Computed values

Compound & Symmetry & System & Theory & Remark & Result \\
\hline
BaCaGeS4 & No. 11 & ε_[100] = -2%, uniaxial & r2SCAN & - & longest distance from Ca to its first shell of neighbours 2.961 Å; mean transverse strain 0.520 % \\
Zr3GeO8 & I-42m & - & PBEsol & - & computed band gap 4.08 eV \\
HfSn2NbS8 & C2/m & - & PET-OMAD-S (machine-learned potential) & without LO-TO splitting & highest zone-center phonon frequency 333 cm-1 \\
La2MnZnAs2S2 & No. 115 & (100) in-plane biaxial strain of +1% & LDA & - & net magnetic moment 0.00 μB/atom \\
Zr2TiS3Se3 & R3 & -1% uniaxial strain along [11-20] & r2SCAN0 & - & computed band gap 1.78 eV \\
C16H20Te2 & No. 2 & - & r2SCAN+D3(BJ) & without LO-TO splitting & highest zone-center phonon frequency 3210 cm-1 \\
Hf2ZrVSe8 & No. 12 & - & HSE06 & - & computed band gap 0.00 eV \\
Nb6InSn & No. 200 & - & LDA & doubtful: it includes the strain energy of another functional's geometry & formation energy -0.10 eV/atom \\